Calculated properties

the reaction Rh(C2H4)2* → Rh(C2H4)* + C2H4* on Rh(211) was studied in RPBE//rev-vdW-DF2 (remark: this method puts whole depositions too far uphill; a pose with a barely broken bond is lower), where its ΔE$_{rxn}$ (species adsorbed separately) equals -0.60 eV.